First-principles data

## Pt(111) deposited on WO3(010)
r2SCAN+rVV10 results
interfacial distance: 1.88 Å

## Ni(111) deposited on polar orthorhombic hafnia-type HfO2(100)
r2SCAN+rVV10 results
interfacial distance: 1.64 Å

## TiN(001) deposited on ZrSiO4(100)
r2SCAN+rVV10 results
interfacial distance: 2.06 Å

## Cu(001) deposited on K-terminated KMgF3(001)
r2SCAN+rVV10 results
interfacial distance: 3.08 Å

## Ag(001) deposited on BeAl2O4(100)
r2SCAN+rVV10 results
interfacial distance: 2.02 Å

## Pb(111) on K-ended KMgF3(001) (cubic perovskite structure)
r2SCAN+rVV10 results
interfacial distance: 3.50 Å

## Pd(111) deposited on Y2SiO5(−111)
r2SCAN+rVV10 results
interfacial distance: 2.05 Å

## Rh(111) deposited on Ta2O5(100)
r2SCAN+rVV10 results
interfacial distance: 2.00 Å

## Ga(010) deposited on YF3(010)
r2SCAN+rVV10 results
interfacial distance: 3.02 Å

## Cu(111) deposited on LiCl(110)
r2SCAN+rVV10 results
interfacial distance: 2.51 Å

## Ag(111) deposited on Li2CO3(001)
r2SCAN+rVV10 results
interfacial distance: 2.78 Å

## Rh(111) deposited on V2O5(001)
r2SCAN+rVV10 results
interfacial distance: 1.90 Å

## Na(110) deposited on Sr-terminated SrHfO3(010)
r2SCAN+rVV10 results
interfacial distance: 2.70 Å

## Ta(110) deposited on CaO(001)
r2SCAN+rVV10 results
interfacial distance: 2.50 Å

## Co(0001) deposited on CaMoO4(001)
r2SCAN+rVV10 results
interfacial distance: 1.58 Å

## Hf(0001) deposited on SrHfO3(001)
r2SCAN+rVV10 results
interfacial distance: 1.33 Å